amorphous InGaZnO4 of low density (5.24 g/cm³), In atom (neighbours O at 2.07, 2.09, 2.13, 2.13 and 2.21 Å; nearest metal Ga at 3.03 Å; 2.12 Å from the defect) at an O vacancy (charge +1; the missing O was bonded to 2 In and 2 Zn; nearest metals In at 1.8 Å, In at 2.1 Å, Zn at 2.2 Å, Zn at 2.3 Å and Ga at 3.4 Å) by LAK on r2SCAN geometries (remark: not checked against measurements; a learned potential made the glass; the isotropic part lacks core polarization; this form is never the stable one in HSE06) => isotropic ¹¹⁵In hyperfine coupling 117 MHz, principal ¹¹⁵In hyperfine value (smallest in size) 89.0 MHz, principal ¹¹⁵In hyperfine value (middle in size) 92.0 MHz, principal ¹¹⁵In hyperfine value (largest in size) 171 MHz
In-Ga-Zn oxide (amorphous, 1:1:2 metal atomic ratio), In atom (neighbours O at 2.10, 2.11, 2.13, 2.16 and 2.18 Å; nearest metal Zn at 3.04 Å; 4.44 Å from the defect) at an O vacancy (charge +1; the missing O was bonded to 2 In and 2 Zn; nearest metals Zn at 1.8 Å, In at 2.2 Å, In at 2.5 Å, Zn at 2.6 Å and Ga at 3.3 Å) by r2SCAN (remark: not checked against measurements; a learned potential made the glass; this method's Ga and In couplings were 30 to 70% too small in two measured radicals; the isotropic part lacks core polarization; this form is never the stable one in HSE06) => isotropic ¹¹⁵In hyperfine coupling 70.7 MHz, principal ¹¹⁵In hyperfine value (smallest in size) 69.5 MHz, principal ¹¹⁵In hyperfine value (middle in size) 69.7 MHz, principal ¹¹⁵In hyperfine value (largest in size) 72.8 MHz